At the DFT-PBE level, LaLuO₃ (P2₁/m) shows a lowest optical phonon at the zone centre (negative if imaginary) of 78.26 cm⁻¹.
According to DFT-PBE, BiRh₂SbZr₂ (R3m) has a lowest optical phonon at the zone centre (negative if imaginary) of 88.93 cm⁻¹.
At the DFT-PBEsol level, NbW₃ (Cmmm) shows a lowest optical phonon at the zone centre (negative if imaginary) of 95.58 cm⁻¹.
At the DFT-PBE level, SnSi3C4 (R3m) shows a lowest optical phonon at the zone centre (negative if imaginary) of 113.2 cm⁻¹.